Within optB88-vdW//r2SCAN+rVV10, the reaction O-H* + Hf(OiPr)4 → O-Hf(OiPr)3* + iPrOH (Hf(OiPr)4 = tetraisopropoxohafnium) at a full inhibitor layer of aniline (bound by aniline + OH* → C6H6N* + H2O; 4.2 per nm²) on amorphous HfO2 with 6.7 OH per nm² (1.19 nm² cell) (remark: not checked against measurements; a surface atom is drawn up, over an unknown barrier; an unconfirmed saddle; one patch of a glass that a learned potential made) is found to have a transition-state energy relative to the separated reactants of 0.18 eV and an increase in TS energy caused by the inhibitor, relative to the uninhibited surface, each at its best site of 2.77 eV.
H2 adsorbed on model SiOCH surface (methylated a-SiO2, 2.8 Si-CH3 and 1.4 OH per nm²) bearing O-WCl4* formed from O-H* and WCl5 with release of HCl (simulation cell cross-section 1.45 nm²) was studied in transition-state theory on optB88-vdW//r2SCAN+rVV10 (remark: not checked against measurements; one patch of a glass that a learned potential made; the reference surface relaxed to a lower form; the slab may have a lower form), where its log10 of the molecular desorption rate constant in s⁻¹ at 150 °C equals 12.2, its log10 of the molecular desorption rate constant in s⁻¹ at 250 °C equals 12.0, its log10 of the molecular desorption rate constant in s⁻¹ at 350 °C equals 11.9 and its log10 of the molecular desorption rate constant in s⁻¹ at 450 °C equals 11.9.